We ran HSE06 on r²SCAN geometries on substitutional Tl on the Si site at the interstitial-type Frank partial dislocation in Si in Fd-3m, No. 227 (Burgers vector 1/3⟨111⟩, line along ⟨110⟩, fault plane (111), core structure: 5/7 ring, with every atom fourfold, one defect per 15.4 Å of line) (remark: the same calculation in r2SCAN missed its lab check) and found that its binding energy to the dislocation (positive if they attract, Fermi level at mid-gap, charge +1 at the core and -1 in the bulk) is 1.24 eV, its binding energy to the dislocation (positive if they attract, charge +1) is 2.21 eV and its binding energy to the dislocation (positive if they attract, charge -1) is 1.06 eV.
We ran dielectric-dependent r²SCAN hybrid on r²SCAN geometries on substitutional Be on the Si site at the C core of the basal 30° Shockley partial dislocation in SiC in P6_3mc, No. 186 (4H polytype, Burgers vector 1/3⟨1-100⟩, line along ⟨11-20⟩, glide plane (0001), core structure: glide set, with its core atoms paired along the line, one defect per 12.3 Å of line) (remark: the same calculation in r2SCAN missed its lab check in Si) and found that its binding energy to the dislocation (positive if they attract, Fermi level at mid-gap, charge -1 at the core and -2 in the bulk) is 0.58 eV.